nevskite (BiSe), Ag atom occupying a Bi lattice site (site 2 of 3), 1 out of 18 / optB86b-vdW (remark: doubtful: it includes the strain energy of another functional's geometry) / substitution energy 0.85 eV
GeSe2 (I-42d), Sn atom occupying a Se lattice site, 1 out of 32 / DFT (LDA) (remark: doubtful: it includes the strain energy of another functional's geometry) / substitution energy 0.85 eV